Computed values

Formula; Case; Method; Remark; Core-level Ti 2p3/2 binding energy (from the Fermi level, calibrated to one measured line) [eV]
clean (100)-oriented TiN surface; "surface Ti atom (bonded to 5 N, and to C of the adsorbate; 0.1 Å above the adsorbate-free surface's top heavy atom; one of 2 alike) beside the adsorbed product of the step AlMe2* → AlMe* + Me* (earlier: AlMe3 monomer dissociates at its bond to Me), surface coverage 0.86 nm⁻²"; PBEsol ΔSCF on r²SCAN+rVV10 geometries; "its lab check passed, but had no case like this; the program warned about the relaxation's electronic state; its calibration, in a metal, may not carry over; the product may have lower forms"; 455.02